Calculated properties

vdW-DF2 run on VPt2Se4Te2 in C2/m, Bi on the Te site (Bi_Te), sublattice concentration 1/6 finished: average DOS within approximately ±0.4 eV of the Fermi level = 0.474 states/eV per atom, spin polarisation of the electronic states near the Fermi level = 40.94 %, total spin magnetic moment of the cell = 3.82 μB, maximum site-projected spin moment = 1.508 μB
HSE06 run on PtAu in Cmmm finished: average DOS within approximately ±0.2 eV of the Fermi level = 0.402 states/eV per atom, Fermi velocity averaged over the Fermi surface = 9.272 10⁵ m/s
r²SCAN run on Fe2Pd8Al(001) surface in C2/m, 5.8-Å-thick slab finished: calculated energy band gap = 0.00 eV
RPA@PBEsol run on CoPtAl2 in P4/mmm (remark: doubtful: it includes the strain energy of another functional's geometry) finished: ΔE_mix vs. Pm-3m CoAl and Pm-3m PtAl = -4.033 meV per atom